According to r2SCAN+rVV10, Li$_{2}$PbRh (F$\bar{4}$3m) has a density of 8.44 g/cc, an energy above the convex hull of competing phases of 2 meV per atom, an atomization energy per atom of 3.36 eV atom⁻¹ and a DOS(E$_{F}$) of 0.45 per eV per atom.
At the DFT-PBEsol level, BaAlGeH (P3m1) shows a density of 4.78 g/cc.
According to DFT-r2SCAN, CuMg26O27 (I4/mmm) has a density of 3.75 g/cc, an energy above the convex hull of competing phases of 11 meV per atom and an atomization energy per atom of 5.21 eV atom⁻¹.
According to DFT-r2SCAN, BaGaHSi (P3m1) has a density of 4.72 g/cc, an energy above the convex hull of competing phases of -10 meV per atom and an atomization energy per atom of 3.50 eV atom⁻¹.
Experiment gives Ga2O3 (C2/m) a density of 5.88 g/cm³ (β, X-ray density) and a cohesive energy of 4.94 eV per atom (heats of formation). According to DFT-r2SCAN, beta-Ga2O3 (C2/m) has a density of 5.93 g/cc, an energy above the convex hull of competing phases of -343 meV per atom and an atomization energy per atom of 4.93 eV atom⁻¹.
According to r2SCAN+rVV10, antiperovskite Ba$_{3}$OSn (Pm$\bar{3}$m) has a density of 5.65 g/cc, an energy above the convex hull of competing phases of -69 meV per atom, an atomization energy per atom of 4.27 eV atom⁻¹ and a DOS(E$_{F}$) of 0.02 per eV per atom.
According to r2SCAN+rVV10, La2SbSe (P4/mmm) has a density of 6.29 g/cc, an energy above the convex hull of competing phases of 18 meV per atom, an atomization energy per atom of 5.38 eV atom⁻¹ and a DOS(E$_{F}$) of 0.41 per eV per atom.
According to r2SCAN+D4, BrLaSi (P$\bar{3}$m1) has a density of 4.90 g/cc and a DOS(E$_{F}$) of 0.28 per eV per atom.
According to DFT-r2SCAN, LiRuSc$_{2}$ (Fm$\bar{3}$m) has a density of 4.74 g/cc, an energy above the convex hull of competing phases of 35 meV per atom, an atomization energy per atom of 4.33 eV atom⁻¹ and a DOS(E$_{F}$) of 0.71 per eV per atom.
At the DFT-r2SCAN level, HfSi$_{31}$ (I$\bar{4}$3m) shows a density of 2.64 g/cc, an energy above the convex hull of competing phases of 127 meV per atom and an atomization energy per atom of 4.65 eV atom⁻¹.
According to r2SCAN+rVV10, Sr2AgO2Br (R-3m) has a density of 4.79 g/cc, an energy above the convex hull of competing phases of 20 meV per atom and an atomization energy per atom of 4.57 eV atom⁻¹.
According to r2SCAN+rVV10, Ba$_{2}$BrCuO$_{2}$ (R$\bar{3}$m) has a density of 4.85 g/cc, an energy above the convex hull of competing phases of -6 meV per atom and an atomization energy per atom of 4.90 eV atom⁻¹.
At the DFT-r2SCAN level, AuScSi (P$\bar{6}$m2) shows a density of 8.46 g/cc, an energy above the convex hull of competing phases of -58 meV per atom, an atomization energy per atom of 4.84 eV atom⁻¹ and a DOS(E$_{F}$) of 0.12 per eV per atom.
According to DFT-r2SCAN, As$_{26}$Ga$_{27}$Te (F$\bar{4}$3m) has a density of 5.26 g/cc, an energy above the convex hull of competing phases of 23 meV per atom, an atomization energy per atom of 3.27 eV atom⁻¹ and a DOS(E$_{F}$) of 0.10 per eV per atom.
According to DFT-HSE06, Na7Lu8AuS16 (Cm) (no spin) has a density of 5.33 g/cc.
According to DFT-r2SCAN, Zn16S15F (I-43m) has a density of 4.14 g/cc, an energy above the convex hull of competing phases of 73 meV per atom, an atomization energy per atom of 3.12 eV atom⁻¹ and a DOS(E$_{F}$) of 0.20 per eV per atom.